harmonic transition-state theory on rev-vdW-DF2 run on step in which adsorbed CH2CHCH and adsorbed O react to give adsorbed CH2CHC and adsorbed OH on Ir(211) (remark: this method missed its lab check on barriers; a much lower path may exist) finished: log10 k_fwd (s⁻¹ per site, unit coverages) at 200 °C = -6.1, log10 k_fwd (s⁻¹ per site, unit coverages) at 300 °C = -2.8, log10 k_fwd (s⁻¹ per site, unit coverages) at 400 °C = -0.5, 300 °C reverse rate constant per site at unit coverages, log10(k/s⁻¹) = -3.2
harmonic transition-state theory on RPBE//rev-vdW-DF2 run on reaction Mo(C6H6)(CO)3* → Mo(cyclo[CCHCHCHCHCH])(CO)3* + H* on Mo(110) precovered with 11.4 O per nm², 1.75 nm² surface supercell (remark: the layer rearranges into a higher form than its reference, and a lower one may exist; the layer has a lower arrangement that the search missed; the reactant is unbound in this method, so this means little) finished: 200 °C forward rate constant, log10(k/s⁻¹) = -5.6, 300 °C forward rate constant, log10(k/s⁻¹) = -2.3, 400 °C forward rate constant, log10(k/s⁻¹) = 0.0
harmonic transition-state theory on optB88-vdW//rev-vdW-DF2 run on decomposition C2H5* → C2H4* + H* over Al-terminated γ-TiAl(110) (remark: the same calculation in rev-vdW-DF2 missed its lab check on barriers) finished: 200 °C forward rate constant, log10(k/s⁻¹) = 2.9, 300 °C forward rate constant, log10(k/s⁻¹) = 4.6, 400 °C forward rate constant, log10(k/s⁻¹) = 5.7, 300 °C reverse rate constant per site at unit coverages, log10(k/s⁻¹) = 7.9
harmonic transition-state theory on optB88-vdW//rev-vdW-DF2 run on elementary step Ru(C2H5)F4* + * → RuF4* + C2H5* on Al-terminated RuAl(100) (remark: the same calculation in rev-vdW-DF2 missed its lab check on barriers; only an estimate, as no saddle converged) finished: 200 °C forward rate constant, log10(k/s⁻¹) = -4.0, 300 °C forward rate constant, log10(k/s⁻¹) = -0.8, 400 °C forward rate constant, log10(k/s⁻¹) = 1.4, 300 °C reverse rate constant per site at unit coverages, log10(k/s⁻¹) = -3.4
harmonic transition-state theory on r2SCAN+rVV10//rev-vdW-DF2 run on the reaction Ti(CH3)* + H* → Ti* + CH4* on Si-terminated C54-TiSi2(111) (remark: the same calculation in rev-vdW-DF2 missed its lab check on barriers; the saddle is only one stage's, and another may be higher; DFT didn't follow the whole path) finished: log10 k_fwd (s⁻¹ per site, unit coverages) at 200 °C = 7.6, log10 k_fwd (s⁻¹ per site, unit coverages) at 300 °C = 8.4, log10 k_fwd (s⁻¹ per site, unit coverages) at 400 °C = 9.0, 300 °C reverse rate constant per site at unit coverages, log10(k/s⁻¹) = 7.7
harmonic transition-state theory on r2SCAN+rVV10//rev-vdW-DF2 run on I scission step SiIOC(CH3)(CHC(CH3)(O))* → SiOC(CH3)(CHC(CH3)(O))* + I* on the Si termination of CoSi2(111) (remark: the same calculation in rev-vdW-DF2 missed its lab check on barriers) finished: 200 °C forward rate constant, log10(k/s⁻¹) = 4.7, 300 °C forward rate constant, log10(k/s⁻¹) = 6.1, 400 °C forward rate constant, log10(k/s⁻¹) = 7.0, 300 °C reverse rate constant per site at unit coverages, log10(k/s⁻¹) = 4.2
harmonic transition-state theory on rev-vdW-DF2 run on cyclo[CCCHCHCH]* → CCHCHCHC* on the Si-terminated (111) slab of NiSi2 (remark: this method missed its lab check on barriers) finished: 200 °C forward rate constant, log10(k/s⁻¹) = -13.5, 300 °C forward rate constant, log10(k/s⁻¹) = -8.7, 400 °C forward rate constant, log10(k/s⁻¹) = -5.3
harmonic transition-state theory on optB88-vdW//rev-vdW-DF2 run on the reaction WO2I2* → WO2I* + I* on Si-terminated tetragonal WSi2(112) (remark: the same calculation in rev-vdW-DF2 missed its lab check on barriers; the surface itself rearranges; the saddle is mainly another motion than the bond's breaking) finished: 200 °C forward rate constant, log10(k/s⁻¹) = 9.7, 300 °C forward rate constant, log10(k/s⁻¹) = 10.1, 400 °C forward rate constant, log10(k/s⁻¹) = 10.5
harmonic transition-state theory on r2SCAN+rVV10//rev-vdW-DF2 run on reaction Cu(CH3NC(CH3)NCH2)* → Cu* + CH3NC(CH3)NCH2* on Al-terminated θ-CuAl2(001) (remark: the same calculation in rev-vdW-DF2 missed its lab check on barriers; no saddle, as the path falls straight to the products) finished: 200 °C forward rate constant, log10(k/s⁻¹) = 9.9, 300 °C forward rate constant, log10(k/s⁻¹) = 10.3, 400 °C forward rate constant, log10(k/s⁻¹) = 10.5
harmonic transition-state theory on r2SCAN+rVV10//rev-vdW-DF2 run on surface reaction Al(C2H5)2* + NiCl2* ⟶ Al(C2H5)2Cl* + NiCl* on the Al/Ni-terminated NiAl(110) slab (remark: the same calculation in rev-vdW-DF2 missed its lab check on barriers; the saddle is only one stage's, and another may be higher; DFT didn't follow the whole path) finished: log10 k_fwd (s⁻¹ per site, unit coverages) at 200 °C = 7.5, log10 k_fwd (s⁻¹ per site, unit coverages) at 300 °C = 8.2, log10 k_fwd (s⁻¹ per site, unit coverages) at 400 °C = 8.7, 300 °C reverse rate constant per site at unit coverages, log10(k/s⁻¹) = 9.4
harmonic transition-state theory on r2SCAN+rVV10//rev-vdW-DF2 run on CH3CH(CH3)CH3(a) → CH3CH(CH2)CH3(a) + H(a) on CoAl(110)-Al/Co (remark: the same calculation in rev-vdW-DF2 missed its lab check on barriers; the slab's lower magnetic state isn't used) finished: 200 °C forward rate constant, log10(k/s⁻¹) = 6.5, 300 °C forward rate constant, log10(k/s⁻¹) = 7.5, 400 °C forward rate constant, log10(k/s⁻¹) = 8.2, 300 °C reverse rate constant per site at unit coverages, log10(k/s⁻¹) = 3.5, reactive sticking coefficient at 300 °C (log10) = -3.5
harmonic transition-state theory on rev-vdW-DF2 run on the reaction CH3C(O)CHCCH2* → CH3CCHCCH2* + O* on Al/Sc-terminated Al3Sc(111) (remark: this method missed its lab check on barriers) finished: 200 °C forward rate constant, log10(k/s⁻¹) = 5.7, 300 °C forward rate constant, log10(k/s⁻¹) = 6.8, 400 °C forward rate constant, log10(k/s⁻¹) = 7.6, 300 °C reverse rate constant per site at unit coverages, log10(k/s⁻¹) = -5.6, reactive sticking coefficient at 300 °C (log10) = 0.0